DFT results

Formula, Case, Theory, Remark, Migration barrier of the Zn interstitial or interstitialcy (along [-101]) [eV], Migration barrier of the Zn interstitial or interstitialcy (along [1-21]) [eV]
Zn diffusion along the coincidence interface between Cu (111) and the (0001) face of β-Si₃N₄, "domain-matched at 9:1 surface unit cells, 0° twist, Si₃N₄ carrying strains of -0.3% and -0.3%", DFT (PBEsol), the same calculation in r2SCAN missed its lab check; an idealized interface; may depend on the cell's width, 2.06, 2.06